Simulation summary

clean Ru(0001) compared with amorphous TiO2 with an OH density of 4.1 nm⁻², initial uptake of bis(2,4-dimethylpentadienyl)ruthenium with no inhibitor, partial pressure of the precursor: 10 Pa by transition-state theory on rev-vdW-DF2//r2SCAN+rVV10 (no better than guessing on published processes) (remark: this method missed its lab check on sticking probabilities; first steps on ideal surfaces, not a film's selectivity; one patch of a glass that a learned potential made; the limits are for a further step that takes 1 s or no time; this approach missed its lab check on selectivity; uptake on Ru(0001) may be too high) → log10 uptake-rate ratio, Ru(0001) over TiO2, at 150 °C (lower bound) 2.1, upper end of the range of log10(rate on Ru(0001) / rate on TiO2) for uptake at 150 °C 5.2